Simulation summary

[GFN1-xTB (tight binding)] In₆P₅As (P4̄m2): volume = 26.8 Å3/atom